Calculated properties

According to DFT (r2SCAN), a Fe atom occupying an Al lattice site in α-aluminum(III) oxide (total magnetization (μB): 5 for q = 0, 4 for q = -1) (remark: such values missed their lab check) has a Franck–Condon shift dFC in charge state 0, from the geometry of charge state -1 of 1.07 eV, a S (q = 0, from the q = -1 geometry) of 13, a ħω_eff, charge state q = 0, along the 0/-1 configuration coordinate of 75 meV, a Franck–Condon shift dFC in charge state -1, from the geometry of charge state 0 of 1.07 eV, a S (q = -1, from the q = 0 geometry) of 13 and a ħω_eff, charge state q = -1, along the 0/-1 configuration coordinate of 74 meV.

At the r2SCAN ΔSCF on r2SCAN+rVV10 geometries level, a C atom (bonded to H, O and 2 C) of intact adsorbed AlMe2(OiPr) on bare TiN(100) (coverage 0.86 per nm²) (remark: its lab check passed, but had no case like this; the hole is probably overscreened in this small cell) shows a C 1s core-electron binding energy (CEBE) from EF on a scale anchored to one measured line of 287.88 eV.

At the r2SCAN+rVV10//rev-vdW-DF2 level, the elementary step NbF5* + SiH3* → NbF4* + SiH3F* on Si-terminated NbSi2(10-12) (remark: this method puts whole depositions too far uphill) shows a reaction energy for separately adsorbed reactants and products of -0.53 eV.

At the HSE06 (relaxed in HSE06) level, Cl on O's site in amorphous In-Zn oxide (In:Zn = 1:3) (at an O site originally bonded to Zn at 1.98 Å, Zn at 2.03 Å, Zn at 2.04 Å, In at 2.06 Å, Fermi level at the conduction band minimum, against ½Cl2 and ½O2) (remark: a learned potential made the glass; not checked against measurements; one site in one model) shows an energy of formation for charge state +1 of 1.68 eV.

At the ωB97M-V/C-PCM//B3LYP-D4 level, the aqueous reaction H2O2 + GeH(OH)2(GeH3) → H2O + GeH(OH)2(OGeH3) (undissociated molecules at 1 mol/L in pure water, no explicit solvent) (remark: checked against only a few measurements) shows a ΔG of reaction (25 °C) of -374.1 kJ/mol.

According to DFT (r2SCAN), an O atom (neighbours Ga at 1.83 Å (which has 4 O), In at 2.10 Å (5 O), In at 2.13 Å (5 O); 3.0 Å from the defect) at an O vacancy holding one H (charge +1; as H on metal; the missing O was bonded to 3 In and 1 Ga; nearest metals Ga at 1.7 Å, In at 2.2 Å, In at 2.5 Å, Ga at 3.3 Å and In at 3.4 Å) in indium gallium oxide (amorphous, 3 In per 1 Ga) (remark: such values missed their lab check; a learned potential made the glass) has a ¹⁷O C_Q of 4.60 MHz and a quadrupole asymmetry parameter η of 0.31.

According to r2SCAN-D4//ωB97X-D3(BJ), H⁻ production by DEA to gas-phase GeH(OH)2 with Ge(OH)2 as the neutral fragment (remark: not checked against measurements) has a 0 K thermochemical threshold energy of 0.52 eV.

At the DFT (r2SCAN) level, an extra Ru atom in amorphous Nb2O5 (charge +2, Fermi level at mid-gap, mean over cells' lowest sites) (remark: not checked against measurements; a learned potential made the glass; an electronic state is unsure; the glass settled further in some cells) shows an E_sol vs. bulk Ru of -0.11 eV and an insertion energy relative to an isolated Ru atom of -6.38 eV.

According to r2SCAN+rVV10, SiH4 on an otherwise clean Pd(111) surface (coverage 0.95 per nm², reacted: split into SiH (on Pd) and 3 × H (on Pd), 3 Si-H bonds opened) (remark: this method missed its lab check) has a reactive adsorption energy E_ads vs. gas-phase adsorbate (more negative = stronger binding) of -3.69 eV.

According to rev-vdW-DF2//r2SCAN+rVV10, the reaction O-H* + Hf(NMe2)4 → O-Hf(NMe2)3* + HNMe2 (Hf(NMe2)4 = tetrakis(dimethylamido)hafnium) at a full inhibitor layer of bis(dimethylamino)dimethylsilane (bound by SiMe2(NMe2)2 + H* → SiC4H12N* + C2H7N; 3.1 per nm²), less one molecule per cell, on amorphous Ta2O5 with 4.7 OH per nm² (1.27 nm² cell) (remark: not checked against measurements; one patch of a glass that a learned potential made; the slab has a lower form) has an adsorbed-product state energy with respect to the isolated reactants of -1.02 eV and a reaction energy from the separated reactants to the separated products of -0.96 eV.

According to ωB97M-V//r2SCAN+rVV10, WF6 on fluorinated wurtzite ZnO(10-10), surface F density 11.9 × 10¹⁴ cm⁻² (coverage 0.75 per nm², reacted: split into WF5 (on O and Zn) and F (on Zn), 1 W-F bond opened) (remark: not checked against measurements; the surface is metastable, as it has a lower form; other products may be lower) has a reactive adsorption energy E_ads vs. gas-phase adsorbate (more negative = stronger binding) of -1.19 eV.

At the ωB97M-V/SMD//B3LYP-D4 level, the second transition state in the aqueous cleavage of the Si-F bond of Si(OSiH3)3-F (a cluster model of fluorinated SiO2) by OH⁻ (3 further explicit waters, etchant at 1 mol/L, associative path; at this point: Si-F breaks) shows a Wiberg bond order (WBO) of the silicon–fluorine bond to the leaving group of 0.24, a net atomic charge of the silicon centre from intrinsic atomic orbitals of 1.90 e and a partial charge on the leaving fluorine from intrinsic atomic orbital analysis of -0.64 e.

According to optB88-vdW//r2SCAN+rVV10, the reaction Hf(NEtMe)4 → C12H31HfN4* + H* (by C-H scission; Hf(NEtMe)4 = tetrakis(ethylmethylamido)hafnium) at a full inhibitor layer of aniline (bound by aniline → C6H6N* + ½ H2; 2.0 per nm²) on clean (110) surface of tungsten (simulation cell cross-section 1.48 nm²) (remark: not checked against measurements; an unconfirmed saddle) has a transition-state energy relative to the separated reactants of -0.70 eV, a barrier height measured from the adsorbed state of 0.59 eV and an increase in TS energy caused by the inhibitor, relative to the uninhibited surface, each at its best site of 2.02 eV.

According to RPBE-D3//r2SCAN+rVV10, Si(nPr)Cl3 adsorbed on α-cristobalite SiO2(101) with 2.4 OSiMe3 and 2.4 OH per nm² (undissociated, 0.61 molecules/nm²) (remark: not checked against measurements; one of several forms of this termination) has an adsorption energy, negative when adsorption is favourable of -0.55 eV.

According to DFT (r2SCAN), Zn-doped polar orthorhombic Hf0.5Zr0.5O2 (Pca2₁) with Zn on 3.12% of cation sites and charge-compensating vacancies on 1.56% of O sites ((001) film, +2% biaxial strain, one Zr16Hf15ZnO63 SQS) (remark: not checked against measurements) has a mean static k value at fixed strain of 26.3, a static dielectric constant normal to the film at fixed strain of 27.7, a mean optical dielectric constant of 4.81, a static dielectric tensor component ε11 at fixed strain, with 1 along the long axis a of 21.2, an εb at fixed strain (static) of 30.0 and an εcc(0) at fixed strain, c being the polar axis of 27.7.

At the hybrid DFT (HSE06) level, polar orthorhombic (Pca21) HfO2 with Zr on 25% of the cation sites (stress-free, one quasi-random Hf24Zr8O64 cell, single domain, axis 1 the long one and 3 along the polarization as counted from fluorite) (remark: not checked against measurements) shows a C11 of 378 GPa, a C22 of 420 GPa, a C33 of 411 GPa, a C23 of 133 GPa, a C13 of 107 GPa and a C12 of 144 GPa.

According to transition-state theory on optB88-vdW//r2SCAN+rVV10, the reaction NH2* + benzotriazole → C6H4N3* + NH3 on amorphous Si3N4, surface groups: 4.3 NH2/nm² + 4.3 NH/nm² (1.16 nm² supercell, gas pressure 10 Pa) (remark: r2SCAN+rVV10 missed its lab check on sticking probabilities; its edge-sharing tetrahedra may be unusually reactive; one patch of a glass that a learned potential made; the saddle may be that of another motion; the slab has a lower form) has an Arrhenius activation energy Ea with the adsorbed state as initial state, T = 250 °C of 1.16 eV, a base-10 logarithm of the unimolecular rate constant from the adsorbed state in s⁻¹ at 250 °C of 1.7, a base-10 logarithm of the reverse rate coefficient in s⁻¹ at 250 °C of 4.3 and a log10 of the reactive uptake coefficient at 250 °C of -5.0.

At the hybrid DFT (HSE06) level, a Mn atom occupying a Ga lattice site in monoclinic gallium sesquioxide (charge +1, spin 3/2, on the Ga site with 6 O at a mean 2.00 Å, about Cs symmetry, nucleus: Mn with 6 O at 1.87 to 1.97 Å, part of the defect and with the most spin) shows a site spin magnetisation (Voronoi-cell integration) of 2.990 electrons, an atomic s spin population ρs (PAW sphere) of 0.017 electrons, a spin-up minus spin-down p occupation in the atom's PAW sphere of 0.030 electrons and a d-orbital spin population in the atom's PAW sphere of 2.949 electrons.

According to DFT (r2SCAN), the Cu_Al–Ti_Al defect pair in cubic aluminium (Fm-3m, no. 225) (108-site supercell, pair separation 4.85 Å, lattice-site separation 4.88 Å, 2 common host neighbors) has a minimum Ti-Al distance of 2.80 Å and a displacement of Ti from the ideal lattice site of 0.01 Å.

According to r2SCAN+rVV10, an unsupported (100) thin film of I41/amd anatase TiO2 with a thickness of 12 metal-atom layers (before adsorption) (remark: not checked against measurements) has a cation Bader charge averaged over cation layer 7 (layer 1 at the face with the higher vacuum level) of 2.36 e, a cation Bader charge averaged over cation layer 8 (layer 1 at the face with the higher vacuum level) of 2.36 e, a cation Bader charge averaged over cation layer 9 (layer 1 at the face with the higher vacuum level) of 2.36 e, a cation Bader charge averaged over cation layer 10 (layer 1 at the face with the higher vacuum level) of 2.36 e, a cation Bader charge averaged over cation layer 11 (layer 1 at the face with the higher vacuum level) of 2.33 e and a cation Bader charge averaged over cation layer 12 (layer 1 at the face with the higher vacuum level) of 2.28 e.

According to r2SCAN+rVV10, ZrCp(NMe2)3 adsorbed on bare Rh(111) (undissociated, 1.01 molecules/nm²) (remark: this method missed its lab check) has an adsorption energy, negative when adsorption is favourable of -3.80 eV.

At the r2SCAN+rVV10 level, the reaction Ti-O + H2O → Ti-OH + H-O of one molecule with one Ti-O bond in SrTiO3 (amorphous) (at one 1.8 Å bond of the attacked TiO5 unit, selected for low transition-state energy, the leaving O bound to 1 Ti and 3 Sr at 100°, 100° and 106° from the bond) (remark: barely checked against measurements; a learned potential made the glass; other bonds change too; probably about 0.2 eV too low, to judge by coupled cluster on molecules; the search is unsure in glasses with a metal; includes the molecule's move from another atom, where it may react more easily; the attacked bond doesn't fully break; a higher saddle may lie on the way) shows an E_act with respect to the molecule's most favorable state next to the bond of 0.29 eV.

At the optB88-vdW//rev-vdW-DF2 level, Mo(CH3NCH2)(N(CH3)2) adsorbed on Mo/N-terminated β-Mo2N(001) (remark: the same calculation in rev-vdW-DF2 missed its lab check) shows an E_f (vs. Mo(s), CH4(g), NH3(g), H2(g)) of 2.10 eV.

At the DFT (PBEsol) level, F_i at the 1/2⟨110⟩ 60° dislocation in cubic copper (Fm-3m, no. 225) (1/2⟨110⟩(111) slip system, dislocation line along ⟨110⟩, one defect every 7.6 Å along the dislocation) shows a nearest-neighbor distance of F in the bulk of 1.91 Å and a q_Löwdin(F), bulk of -0.63 e.